| crystal | space group | case | functional | remark | common logarithm of the permeability coefficient in atoms per metre per second at 100 °C | common logarithm of the permeability coefficient in atoms per metre per second at 400 °C | common logarithm of the permeability coefficient in atoms per metre per second at 800 °C |
|---|---|---|---|---|---|---|---|
| TiSi₂ (titanium silicide) | Fddd, No. 70 | Oᵢ migration, a < b < c setting, along [100], where transport is fastest, in 1 bar H₂O + 1 bar H₂, extrapolated from the dilute limit with compound formation ignored | r2SCAN + harmonic transition-state theory | not checked against measurements; reaching this path from the most stable site may cost more | -3.7 | 7.0 | 12.1 |
| Ni-Al compound NiAl | Pm3̄m, No. 221 | Cᵢ migration, exposed to CH₄ and H₂ at 1 bar each, extrapolated from infinite dilution, ignoring compound formation | PBEsol + harmonic transition-state theory on rescaled r2SCAN geometries and vibrations | not checked against measurements | -30.2 | -4.4 | 7.9 |
| W | Im3̄m, No. 229 | Clᵢ migration, Cl₂ pressure of 1 bar, dilute limit assumed, compound phases excluded | RPBE + harmonic transition-state theory on rescaled r2SCAN geometries and vibrations | not checked against measurements | -98.1 | -46.7 | -22.8 |
| Al3Sc | Pm-3m | H migration by the interstitial mechanism, no tunneling, under 1 bar of H2, as if the solution stayed dilute and no compound formed | PBEsol + harmonic transition-state theory on rescaled r2SCAN geometries and vibrations | not checked against measurements | 9.1 | 13.6 | 15.7 |
| Cu-Al compound CuAl₂ | I4/mcm, No. 140 | Arᵢ migration, in a 1 bar argon atmosphere, along [001] where transport is fastest, solute assumed to remain dilute and form no compounds | PBEsol + harmonic transition-state theory on rescaled r2SCAN geometries and vibrations | not checked against measurements; the small cell strains the interstitial, raising its energy; the small cell strains the saddle, raising its energy; one saddle of the network is mostly a move of host atoms, with an assumed prefactor | -66.5 | -30.2 | -13.4 |
| Pd | Fm3̄m, No. 225 | Nᵢ migration, exposed to NH₃ and H₂ at 1 bar each, extrapolated from infinite dilution, ignoring compound formation | RPBE + harmonic transition-state theory on rescaled r2SCAN geometries and vibrations | the same calculation in r2SCAN missed its lab check on diffusivities; run without spin, though r2SCAN would give the crystal moments | -17.3 | 1.1 | 9.8 |